First-principles data

formula; space group; case; functional; N(E) within ~0.4 eV of EF [states/eV per atom]
NiCu2Zn3; P-3m1, #164; Ni_Zn (q = 0) defect (next to 5 Cu and 3 Ni), 36 atoms/cell; r2SCAN+rVV10; 0.366